First-principles data

| Compound | Space group | Functional | Formation energy [eV/atom] |
|---|---|---|---|
| AlBa<sub>2</sub>Pt<sub>2</sub> | Immm, No. 71 | DFT-PBE | -0.75 |